ordered Ge1.5Si1.5C2 (Imm2)
functional: PET-OMat-S (machine-learned potential)
lowest zone-centre optic mode frequency (negative when imaginary): 111.4 cm-1

RnF3 (P21/c)
functional: PET-MAD-S 1.6+D3(BJ) (machine-learned potential)
lowest zone-centre optic mode frequency (negative when imaginary): 28.62 cm-1

ordered BeHgSe1.5Te0.5 (Cm)
functional: PET-OMat-S (machine-learned potential)
lowest zone-centre optic mode frequency (negative when imaginary): 12.25 cm-1

Rb2FeSe2 (Ibam)
functional: PET-OMat-S (machine-learned potential)
lowest zone-centre optic mode frequency (negative when imaginary): 46.89 cm-1

NbFe2Ni8 (C2/m)
functional: PET-OMat-S (machine-learned potential)
lowest zone-centre optic mode frequency (negative when imaginary): 135.0 cm-1

Cs2AuP (Cmcm)
functional: SevenNet-0 (machine-learned potential)
remark: doubtful: it relaxed to a cell whose proportions differ from the given one's by over 8%
lowest zone-centre optic mode frequency (negative when imaginary): 32.69 cm-1

Cs2MgSnS4 (I-42m)
functional: r2SCAN meta-GGA
lowest zone-centre optic mode frequency (negative when imaginary): 41.07 cm-1

C28H12F4N4O2S2 (P-1)
functional: rVV10
lowest zone-centre optic mode frequency (negative when imaginary): 51.46 cm-1

Sb2O3 (Pccn), -2.25% uniaxial strain along [001]
functional: GGA-PBEsol
lowest zone-centre optic mode frequency (negative when imaginary): 32.55 cm-1
mean clamped-ion dielectric constant: 5.771
orientationally averaged refractive index in the long-wavelength limit: 2.402
experimental value: unstrained Sb2O3 (valentinite, Pccn): refractive index = 2.35 (at 589 nm, anisotropic crystal)

Hf5Fe4Al (P4/mmm)
functional: r2SCAN meta-GGA
remark: doubtful
lowest zone-centre optic mode frequency (negative when imaginary): 46.85 cm-1

La6YSe8 (Fm-3m)
functional: GGA-PBEsol
lowest zone-centre optic mode frequency (negative when imaginary): 65.78 cm-1

Y3Sb2Se (Immm)
functional: PET-OMAD-S (machine-learned potential)
lowest zone-centre optic mode frequency (negative when imaginary): 47.65 cm-1

AsAl2CNO (R-3m)
functional: MACE-MPA-0+D3(BJ) (machine-learned potential)
lowest zone-centre optic mode frequency (negative when imaginary): -74.08 cm-1

Sn3Ni2 (P-3m1)
functional: PET-OMat-S (machine-learned potential)
lowest zone-centre optic mode frequency (negative when imaginary): 64.32 cm-1

C28H18N2O2 (P2_1/c), at p = 1.5 GPa
functional: rVV10
lowest zone-centre optic mode frequency (negative when imaginary): 22.66 cm-1

La2Au3Al4Ge (P-4m2)
functional: PET-OMat-S (machine-learned potential)
lowest zone-centre optic mode frequency (negative when imaginary): 18.04 cm-1

MgCdCu3Sn (P6_3mc)
functional: PET-OMAD-S (machine-learned potential)
lowest zone-centre optic mode frequency (negative when imaginary): 59.69 cm-1

SrWF6 (Fm-3m), started as Fm-3m
functional: PET-MAD-S 1.6 (machine-learned potential)
lowest zone-centre optic mode frequency (negative when imaginary): 59.64 cm-1

Hf3Ni (Cmcm)
functional: PET-OMat-S (machine-learned potential)
lowest zone-centre optic mode frequency (negative when imaginary): 48.24 cm-1

RePd6Au2 (C2/m)
functional: MACE-MPA-0 (machine-learned potential)
lowest zone-centre optic mode frequency (negative when imaginary): 66.87 cm-1

SrCd5 (F-43m)
functional: HSE06 hybrid DFT
lowest zone-centre optic mode frequency (negative when imaginary): 44.51 cm-1

Cr2HgN (Pmmn)
functional: GGA-PBEsol
lowest zone-centre optic mode frequency (negative when imaginary): 53.73 cm-1

CFN (I4mm), at p = 4 GPa
functional: r2SCAN+D3(BJ)
lowest zone-centre optic mode frequency (negative when imaginary): 220.6 cm-1

YAu2InAl (P4/nmm)
functional: SevenNet-l3i5 (machine-learned potential)
lowest zone-centre optic mode frequency (negative when imaginary): 31.23 cm-1